First-principles data

a learned potential gives a-SiO₂-MgO-Al₂O₃ (molar ratio 60:28.9:11.1) a density of 2.499 g/cm³, a number density of 74.79 atoms/nm³ and a mean coordination of the cations of 4.23.
r2SCAN+rVV10 predicts that a-ZnO-GeO₂-In₂O₃ (molar ratio 70.8:25:4.2) (remark: a learned potential made the glass) has a density of 5.279 g/cm³, a Young's modulus of 83.1 GPa, a mean coordination of the cations of 4.32, a mean bond length of 1.954 Å and a formation energy of -1.65 eV/atom.
r2SCAN+rVV10 gives a-Ta₂O₅-TiO₂-La₂O₃-Nb₂O₅ (molar ratio 40.3:38.7:12.1:8.9) (remark: a learned potential made the glass) a density of 6.374 g/cm³, a Young's modulus of 90.7 GPa, a mean coordination of the cations of 5.88, a mean bond length of 2.052 Å and a formation energy of -3.18 eV/atom.
r2SCAN meta-GGA predicts that amorphous Fe₅₇Co₁₆Ni₁₆Nb₁₁ alloy (remark: a learned potential made the glass) has a density of 8.207 g/cm³, a mean coordination of 12.7, a mean bond length of 2.604 Å and a formation energy of 0.0768 eV/atom.
r2SCAN+rVV10 gives a-Te₆₄Ge₃₆ (remark: a learned potential made the glass) a density of 5.404 g/cm³, a Young's modulus of 23.5 GPa, a mean coordination of 2.76, a mean bond length of 2.681 Å and a formation energy of 0.0584 eV/atom.
r2SCAN+rVV10 gives a-Ga₂O₃-ZnO (molar ratio 63.9:36.1) (remark: a learned potential made the glass) a density of 5.202 g/cm³, a Young's modulus of 106 GPa, a mean coordination of the cations of 4.45, a mean bond length of 1.905 Å and a formation energy of -1.92 eV/atom.
r2SCAN+rVV10 predicts that a-ZnO-WO₃-SiO₂-GeO₂ (molar ratio 50:20:19:11) (remark: a learned potential made the glass) has a density of 5.079 g/cm³, a Young's modulus of 66.3 GPa, a mean coordination of the cations of 4.40, a mean bond length of 1.864 Å and a formation energy of -2.10 eV/atom.
r2SCAN+rVV10 gives a-Ge₄₄S₃₀Sb₂₆ (remark: a learned potential made the glass) a density of 4.695 g/cm³, a Young's modulus of 42.0 GPa, a mean coordination of 3.21, a mean bond length of 2.525 Å and a formation energy of -0.0231 eV/atom.
a learned potential predicts that a-S₇₁As₂₉ has a density of 2.699 g/cm³, a number density of 36.53 atoms/nm³ and a mean coordination of 2.286.
r2SCAN+rVV10 gives a-Ge₃₆Se₃₄Te₃₀ (remark: a learned potential made the glass) a density of 4.856 g/cm³, a Young's modulus of 19.6 GPa, a mean coordination of 2.72, a mean bond length of 2.513 Å and a formation energy of -0.0718 eV/atom.
r2SCAN+rVV10 gives a-Ge₄₄Te₃₂Se₂₄ (remark: a learned potential made the glass) a density of 5.144 g/cm³, a Young's modulus of 25.9 GPa, a mean coordination of 2.87, a mean bond length of 2.606 Å and a formation energy of -0.0305 eV/atom.
r2SCAN+rVV10 gives a-TiO₂-Ta₂O₅-ZrO₂ (molar ratio 52.9:17.6:29.4) (remark: a learned potential made the glass) a density of 5.704 g/cm³, a Young's modulus of 117 GPa, a mean coordination of the cations of 5.96, a mean bond length of 2.010 Å and a formation energy of -3.29 eV/atom.
r2SCAN+rVV10 gives a-Al₂O₃-SrO-K₂O (molar ratio 52.1:34.7:13.2) (remark: a learned potential made the glass) a density of 3.127 g/cm³, a Young's modulus of 78.7 GPa, a mean coordination of the cations of 5.00, a mean bond length of 2.225 Å and a formation energy of -3.10 eV/atom.
r2SCAN+rVV10 gives amorphous Ge16S50Te34 (remark: a learned potential made the glass) a density of 3.887 g/cm³, a Young's modulus of 17.1 GPa, a mean coordination of 2.40, a mean bond length of 2.394 Å and a formation energy of -0.0731 eV/atom.
r2SCAN+rVV10 predicts that a-SiO₂-Li₂O (molar ratio 85.7:14.3) (remark: a learned potential made the glass) has a density of 2.272 g/cm³, a Young's modulus of 63.6 GPa, a mean coordination of the cations of 3.90, a mean bond length of 1.709 Å and a formation energy of -2.88 eV/atom.
r2SCAN+rVV10 gives amorphous Hf71Y18Zr11 oxide (remark: a learned potential made the glass) a density of 8.451 g/cm³, a Young's modulus of 150 GPa, a mean coordination of the cations of 6.55, a mean bond length of 2.149 Å and a formation energy of -3.77 eV/atom.
r2SCAN+rVV10 gives a-ZrO₂-Nb₂O₅ (molar ratio 90.7:9.3) (remark: a learned potential made the glass) a density of 5.384 g/cm³, a Young's modulus of 127 GPa, a mean coordination of the cations of 6.58, a mean bond length of 2.116 Å and a formation energy of -3.50 eV/atom.
r2SCAN+rVV10 gives a-Se₆₀Sb₂₅Ge₁₅ (remark: a learned potential made the glass) a density of 4.875 g/cm³, a Young's modulus of 18.6 GPa, a mean coordination of 2.60, a mean bond length of 2.539 Å and a formation energy of -0.187 eV/atom.
r2SCAN meta-GGA gives amorphous Cu₇₃Si₂₇ alloy (remark: a learned potential made the glass) a density of 7.335 g/cm³, a mean coordination of 11.7, a mean bond length of 2.542 Å and a formation energy of 0.0177 eV/atom.
r2SCAN+rVV10 predicts that a-ZnO-WO₃-Ga₂O₃ (molar ratio 76.9:20.5:2.6) (remark: a learned potential made the glass) has a density of 5.819 g/cm³, a Young's modulus of 69.2 GPa, a mean coordination of the cations of 4.40, a mean bond length of 1.947 Å and a formation energy of -1.81 eV/atom.
r2SCAN+rVV10 predicts that a-Se₅₇As₄₃ (remark: a learned potential made the glass) has a density of 4.436 g/cm³, a Young's modulus of 15.4 GPa, a mean coordination of 2.43, a mean bond length of 2.430 Å and a formation energy of -0.0301 eV/atom.
r2SCAN+rVV10 gives a-ZrO₂-Nb₂O₅-HfO₂ (molar ratio 71:18.3:10.7) (remark: a learned potential made the glass) a density of 5.617 g/cm³, a Young's modulus of 120 GPa, a mean coordination of the cations of 6.34, a mean bond length of 2.084 Å and a formation energy of -3.40 eV/atom.
r2SCAN meta-GGA predicts that amorphous Ca₆₇Zr₂₀P₁₃ alloy (remark: a learned potential made the glass) has a density of 2.354 g/cm³, a mean coordination of 11.8, a mean bond length of 3.622 Å and a formation energy of -0.246 eV/atom.
r2SCAN meta-GGA predicts that amorphous Zr₆₄B₂₀Ta₈W₈ alloy (remark: a learned potential made the glass) has a density of 7.907 g/cm³, a mean coordination of 11.9, a mean bond length of 2.984 Å and a formation energy of -0.0438 eV/atom.